DFT results

At the r2SCAN level, a Zn atom (bonded to 4 O; 3.03 Å from the defect) at an O vacancy holding two H (charge +2; as one H on metal and a hydroxyl; the missing O was bonded to 3 In and 1 Zn; nearest metals In at 2.0 Å, In at 2.3 Å, In at 2.4 Å, Zn at 2.4 Å and Zn at 3.0 Å) in InGaZnO4 in the amorphous state (remark: such values missed their lab check; a learned potential made the glass) shows a ⁶⁷Zn quadrupolar coupling constant C_Q of -15.1 MHz and an EFG asymmetry parameter η of 0.67.